Simulation summary

TiCu3Al2 (P4/mmm)
functional: PET-OMat-S (machine-learned potential)
remark: without LO-TO splitting
highest optical phonon frequency at Γ: 292 cm^-1